compound & space group & method & result \\
\hline
Ta2VC2 & R-3m & HSE06 & density of states within about 0.2 eV of the Fermi energy 0.266 states/eV per atom \\
TiNb2CN2 & P-3m1 & r2SCAN & density of states within about 0.2 eV of the Fermi energy 0.439 states/eV per atom; free-carrier plasma energy averaged over all directions 7.394 eV; ħω_p,ab 7.489 eV; c-axis unscreened plasma energy 7.202 eV; (ρλ)_avg over directions 6.757 10⁻¹⁶ Ω m²; resistivity–mean free path product in the basal plane 6.639 10⁻¹⁶ Ω m² \\
Nb3W5 intermetallic & #119 & r2SCAN & density of states within about 0.2 eV of the Fermi energy 0.429 states/eV per atom \\
Au5SiSb & P4/mmm & PBEsol & density of states within about 0.2 eV of the Fermi energy 0.252 states/eV per atom; modulus of rigidity (Hill average) 28.46 GPa; modulus of elasticity (Hill average) 79.78 GPa; elastic stiffness c11 169.2 GPa; elastic stiffness c12 111.0 GPa; elastic stiffness c13 120.0 GPa \\